Calculations on orthorhombic Sc5Al2InN8 (Cmm2, No. 35) with GGA-PBE (remark: doubtful: it includes the strain energy of another functional's geometry) yield an alloy formation enthalpy from the Cmm2 parent compounds Sc5Al3N8 and Sc5In3N8 of 35.68 meV atom⁻¹.